Calculated properties

ScBeSi2 in P4/nmm by PBE => cell volume per atom 14.6 Å³ per atom